When Ca$_{2}$Y$_{4}$SO$_{7}$ (R3m) (on the lattice of Ca2In4SO7) is calculated with PBEsol, the static k value is 14.2.